First-principles data

At the PBEsol level, Ca3Au9Sn2 in C2/m (remark: doubtful: it relaxed to a cell whose proportions differ from the given one's by over 8%) shows a bulk modulus B of 86 GPa.